Calculated properties

1. TiNbPt₆ [P4/mmm]: r²SCAN states at Fermi level with spin-orbit coupling 0.76 per eV per atom, cohesive energy with spin-orbit coupling 5.96 eV/atom
2. Mg3RhSn2 [Immm]: r²SCAN states at Fermi level with spin-orbit coupling 0.38 per eV per atom
3. SrYPt₂P₂ [P-3m1]: r²SCAN states at Fermi level with spin-orbit coupling 0.19 per eV per atom
4. Sc₂HfRh [Cmcm]: r²SCAN states at Fermi level with spin-orbit coupling 0.89 per eV per atom, cohesive energy with spin-orbit coupling 5.30 eV/atom
5. ScRhPt₂ [P4/mmm]: r²SCAN states at Fermi level with spin-orbit coupling 0.76 per eV per atom, cohesive energy with spin-orbit coupling 5.86 eV/atom
6. Sr3Pd2Pt2Ga4 [P-3m1]: r²SCAN states at Fermi level with spin-orbit coupling 0.51 per eV per atom
7. Ba₃Ca₂Bi₄ [C2/m]: r²SCAN+rVV10 states at Fermi level with spin-orbit coupling 0.27 per eV per atom
8. Hf2Mn3Ru [P63/mmc]: r²SCAN states at Fermi level with spin-orbit coupling 0.83 per eV per atom, cohesive energy with spin-orbit coupling 4.96 eV/atom
9. WAlP [I4mm]: r²SCAN states at Fermi level with spin-orbit coupling 0.09 per eV per atom, cohesive energy with spin-orbit coupling 5.16 eV/atom
10. Co₃PtSe₈ [C2/m]: r²SCAN+rVV10 states at Fermi level with spin-orbit coupling 0.48 per eV per atom
11. Mg2InBi2 [P21/m]: r²SCAN+rVV10 states at Fermi level with spin-orbit coupling 0.38 per eV per atom
12. Ca₃RhSn [Fmmm]: r²SCAN states at Fermi level with spin-orbit coupling 0.34 per eV per atom
13. Ti₂PtAgAl₂ [P-6m2]: r²SCAN states at Fermi level with spin-orbit coupling 0.44 per eV per atom
14. MnAu₆Zn₈ [R-3]: r²SCAN states at Fermi level with spin-orbit coupling 0.32 per eV per atom
15. W₃Ir₂N [P4₁32]: r²SCAN states at Fermi level with spin-orbit coupling 0.72 per eV per atom, cohesive energy with spin-orbit coupling 6.95 eV/atom
16. MgPt2Cu [Cmmm]: r²SCAN states at Fermi level with spin-orbit coupling 0.36 per eV per atom, cohesive energy with spin-orbit coupling 4.49 eV/atom